Simulation summary

Task: estimate the r2SCAN meta-GGA result for a Zn atom (bonded to 4 O; 3.19 Å from the defect) (the higher in coupling of 2 such) at interstitial H (charge -1; as a hydroxyl; nearest metals Zn at 2.4 Å, Zn at 2.7 Å, Zn at 2.7 Å, In at 2.8 Å and In at 2.9 Å) in amorphous In-Zn oxide (In:Zn = 1:3) (remark: such values missed their lab check; a learned potential made the glass; it may ionize in a larger cell; metals trap two of the electrons, and in HSE06 such forms are almost never as stable as charge +1; includes a lasting rearrangement of the glass).
Answer: quadrupole coupling C_Q of ⁶⁷Zn 15.5 MHz and field-gradient asymmetry η 0.51

Q: What does LAK on r²SCAN geometries give for a Zn atom (bonded to 4 O; 3.76 Å from the defect) at an O vacancy with one H 4.1 Å away (charge -1; as H on metal; the missing O was bonded to 2 Ga and 1 Zn; the metals nearest to the vacant site are Zn at 1.3 Å, Ga at 1.4 Å, Ga at 2.5 Å, Ga at 3.3 Å and Ga at 3.7 Å) in amorphous Ga-Zn-O with Ga:Zn = 2:1 (remark: such values missed their lab check; a learned potential made the glass; metals trap two of the electrons; includes a lasting rearrangement of the glass)?
A: The quadrupole coupling C_Q of ⁶⁷Zn is -26.9 MHz.

Q: What does r2SCAN meta-GGA give for a Zn atom (bonded to 4 O; 3.94 Å from the defect) at an O vacancy (charge 0; the missing O was bonded to 1 Ga and 3 Zn; nearest metals Zn at 1.4 Å, Zn at 1.8 Å, Zn at 1.9 Å, Ga at 3.0 Å and Zn at 3.4 Å) in amorphous Ga-Zn oxide (Ga:Zn = 1:5) (remark: such values missed their lab check; a learned potential made the glass; includes a lasting rearrangement of the glass)?
A: The quadrupole coupling C_Q of ⁶⁷Zn is 18.5 MHz and the field-gradient asymmetry η is 0.75.

Q: What does r²SCAN with semicore states give for a Zn atom (bonded to 4 O at 1.92 to 2.02 Å) in amorphous In-Zn oxide (In:Zn = 1:2) (defect-free, quenched sample 6) (remark: such values missed their lab check; a learned potential made the glass)?
A: The quadrupole coupling C_Q of ⁶⁷Zn is -15.5 MHz.

Task: estimate the r²SCAN with semicore states result for a Zn atom (bonded to 4 O at 1.90 to 2.06 Å) in amorphous Ga-Zn-O with Ga:Zn = 1:1 (pristine, quenched model 8) (remark: such values missed their lab check; a learned potential made the glass).
Answer: quadrupole coupling C_Q of ⁶⁷Zn 25.0 MHz

Task: estimate the HSE06 on r²SCAN geometries result for a Zn atom (bonded to 4 O; 3.65 Å from the defect) at interstitial H (charge +1; as a hydroxyl; nearest metals Ga at 2.4 Å, Zn at 2.5 Å, Zn at 2.6 Å, Zn at 2.8 Å and Ga at 2.9 Å) in amorphous Ga-Zn oxide (Ga:Zn = 1:2) (remark: such values missed their lab check; a learned potential made the glass; includes a lasting rearrangement of the glass).
Answer: quadrupole coupling C_Q of ⁶⁷Zn -22.9 MHz

Task: estimate the HSE06 on r²SCAN geometries result for a Zn atom (bonded to 5 O; 3.45 Å from the defect) at an O vacancy (charge 0; the missing O was bonded to 2 In and 2 Zn; nearest metals Zn at 1.5 Å, In at 1.9 Å, In at 2.0 Å, Zn at 2.9 Å and Zn at 3.5 Å) in a-InGaZnO (In:Ga:Zn = 5:1:3) (remark: such values missed their lab check; a learned potential made the glass; the structure isn't a minimum in HSE06).
Answer: quadrupole coupling C_Q of ⁶⁷Zn -12.0 MHz

Q: What does LAK on r²SCAN geometries give for a Zn atom (bonded to 4 O; 3.09 Å from the defect) at an O vacancy (charge +2; the missing O was bonded to 2 Ga and 1 Zn; nearest metals Ga at 2.0 Å, Zn at 2.5 Å, Zn at 3.1 Å, Ga at 3.2 Å and Zn at 3.4 Å) in a-InGaZnO (In:Ga:Zn = 1:3:6) (remark: such values missed their lab check; a learned potential made the glass; includes a lasting rearrangement of the glass)?
A: The quadrupole coupling C_Q of ⁶⁷Zn is -15.6 MHz.

Task: estimate the LAK on r²SCAN geometries result for a Zn atom (bonded to 5 O; 3.84 Å from the defect) at an O vacancy (charge +2; the missing O was bonded to 2 Ga and 1 Zn; nearest metals Zn at 2.6 Å, Ga at 2.9 Å, Ga at 3.0 Å, Zn at 3.1 Å and Zn at 3.2 Å) in a-InGaZnO (In:Ga:Zn = 1:1:2) (remark: such values missed their lab check; a learned potential made the glass; includes a lasting rearrangement of the glass).
Answer: quadrupole coupling C_Q of ⁶⁷Zn 30.3 MHz

Q: What does LAK on r²SCAN geometries give for a Zn atom (neighbours O at 1.91, 1.94 and 2.03 Å; H at 1.65 Å; nearest metal Zn at 2.86 Å; 1.65 Å from the defect) at interstitial H (charge -1; as H on metal; nearest metals Zn at 1.7 Å, Zn at 1.7 Å, Zn at 2.1 Å, Zn at 2.6 Å and In at 3.1 Å) in amorphous In-Zn oxide (In:Zn = 1:5) (remark: such values missed their lab check; a learned potential made the glass; usually not the lowest form at this charge)?
A: The quadrupole coupling C_Q of ⁶⁷Zn is -18.2 MHz and the field-gradient asymmetry η is 0.62.

Task: estimate the r²SCAN with semicore states result for a Zn atom (bonded to 4 O at 1.97 to 2.08 Å) in a-InGaZnO (In:Ga:Zn = 4:1:1) (pristine, quenched model 5) (remark: such values missed their lab check; a learned potential made the glass).
Answer: quadrupole coupling C_Q of ⁶⁷Zn -14.9 MHz

Task: estimate the HSE06 on r²SCAN geometries result for a Zn atom (bonded to 3 O; to 4 O without the defect; 2.43 Å from the defect) at interstitial H (charge -1; as a hydroxyl; nearest metals Zn at 2.4 Å, Zn at 2.6 Å, In at 2.7 Å, In at 2.8 Å and In at 2.8 Å) in amorphous In-Zn-O with In:Zn = 2:1 (remark: such values missed their lab check; a learned potential made the glass; it may ionize in a larger cell; metals trap two of the electrons, and in HSE06 such forms are almost never as stable as charge +1; the sign means little, as η is near 1).
Answer: quadrupole coupling C_Q of ⁶⁷Zn 12.7 MHz

Q: What does r2SCAN meta-GGA give for a Zn atom (bonded to 4 O; 3.29 Å from the defect) at an O vacancy with one H 3.8 Å away (charge -1; as H on metal; the missing O was bonded to 1 In, 1 Ga and 2 Zn; the metals nearest to the vacant site are Zn at 1.6 Å, In at 1.6 Å, Zn at 2.1 Å, Zn at 2.4 Å and Ga at 2.9 Å) in a-InGaZnO (In:Ga:Zn = 1:1:4) (remark: such values missed their lab check; a learned potential made the glass; it may ionize in a larger cell; metals trap two of the electrons, and in HSE06 such forms are almost never as stable as charge +1)?
A: The quadrupole coupling C_Q of ⁶⁷Zn is 13.2 MHz and the field-gradient asymmetry η is 0.43.

Task: estimate the r²SCAN with semicore states result for a Zn atom (bonded to 4 O at 1.91 to 2.03 Å) in amorphous Ga-Zn-O with Ga:Zn = 5:1 (pristine, quenched model 5) (remark: such values missed their lab check; a learned potential made the glass).
Answer: quadrupole coupling C_Q of ⁶⁷Zn -19.9 MHz

Q: What does LAK on r²SCAN geometries give for a Zn atom (bonded to 4 O at 1.91 to 2.09 Å) in a-InGaZnO (In:Ga:Zn = 2:1:2) (pristine, quenched model 7) (remark: such values missed their lab check; a learned potential made the glass; the sign means little, as η is near 1)?
A: The quadrupole coupling C_Q of ⁶⁷Zn is -26.5 MHz.

Task: estimate the r²SCAN with semicore states result for a Zn atom (bonded to 4 O at 1.96 to 2.02 Å) in a-InGaZnO (In:Ga:Zn = 2:1:3) (pristine, quenched model 3) (remark: such values missed their lab check; a learned potential made the glass).
Answer: quadrupole coupling C_Q of ⁶⁷Zn 22.9 MHz

Q: What does LAK on r²SCAN geometries give for a Zn atom (bonded to 5 O at 1.94 to 2.35 Å) in amorphous In-Ga-Zn oxide (In:Ga:Zn = 1:2:1) (defect-free, quenched sample 8) (remark: such values missed their lab check; a learned potential made the glass)?
A: The quadrupole coupling C_Q of ⁶⁷Zn is 24.4 MHz.